Calculated properties

hydroxylated wurtzite ZnO(0001), with 5.6 bridging OH per nm², surface Zn atom (bonded to 3 O, and to N of the adsorbate; 1.1 Å below the adsorbate-free surface's top heavy atom) beside the adsorbed product of the step O-Sn(iPr)(NMe2)2* + H2O → O-Sn(iPr)(NMe2)(OH)* + HNMe2 (earlier: Sn(iPr)(NMe2)3 binds at O-H and loses NMe2 as HNMe2), coverage 0.92 per nm² | r²SCAN ΔSCF on r²SCAN+rVV10 geometries (remark: its lab check passed, but had no case like this; the slab has an unscreened polarization field; the product may have lower forms) | final-state component of the Zn 2p3/2 CLS (referenced to the substrate line): 0.00 eV